DFT results

Ni3Sn (space group Fm-3m), at 4 GPa by hybrid DFT (HSE06) -> electronic density of states near the Fermi level (within about 0.2 eV) 0.421 states/eV per atom, average Fermi velocity 7.847 10⁵ m/s
CuZn7 (space group Fm-3m) by BEEF-vdW -> electronic density of states near the Fermi level (within about 0.2 eV) 0.330 states/eV per atom
VS (space group I41md) by DFT (r2SCAN) -> electronic density of states near the Fermi level (within about 0.2 eV) 0.809 states/eV per atom, average Fermi velocity 2.806 10⁵ m/s, Voigt–Reuss–Hill shear modulus 118.4 GPa, aggregate Young's modulus Y (VRH) 290.5 GPa, c11 364.0 GPa, c12 94.85 GPa
Ca2Rh (space group Fm-3m) by DFT-PBEsol -> electronic density of states near the Fermi level (within about 0.2 eV) 0.789 states/eV per atom, average Fermi velocity 3.888 10⁵ m/s
HfTaGe (space group P4/nmm), at 5 GPa by M11-L -> electronic density of states near the Fermi level (within about 0.2 eV) 0.344 states/eV per atom
W2S3 (space group P21/m) by rSCAN -> electronic density of states near the Fermi level (within about 0.2 eV) 0.314 states/eV per atom
MgInSnSb (space group P4mm), +0.75% uniaxial strain along [001] by hybrid DFT (HSE06) (remark: doubtful) -> electronic density of states near the Fermi level (within about 0.2 eV) 0.405 states/eV per atom, average Fermi velocity 9.504 10⁵ m/s
infinite-layer CaFeO2 (space group P4/mmm) by DFT (r2SCAN) -> electronic density of states near the Fermi level (within about 0.2 eV) 0.294 states/eV per atom, average Fermi velocity 3.651 10⁵ m/s, spin polarisation in the vicinity of the Fermi level -65.97 %, highest spin magnetic moment among all atomic sites 3.372 μB